DFT results

bare α-quartz SiO2(0001), closed by siloxane bridges, band of the Si-N stretch of N bonded to two C and two Si (mixed with the N-C stretch of CH2 bonded to C and N; one mode per cell) at the reacting site after the step Hf(NEtMe)4 → Hf(NEtMe)3* + NEtMe*, 1.4 nm² cell by r²SCAN+rVV10 (remark: the product may have lower forms) -> mean length of the stretching bonds 1.840 Å, Cartesian force constant between the bond's two atoms (along the bond) 9.5 eV/Å²